Simulation summary

ordered PbCdS1.5Se0.5 (Pmm2) was studied in MACE-MPA-0 (machine-learned potential), where its volume equals 32.0 Å³ per atom.